Formula, Space group, System, Functional, Average volume per atom [A^3/atom]
trigonal CdSSeZn, P3m1, +1.2% biaxial strain parallel to (0001), PBE, 25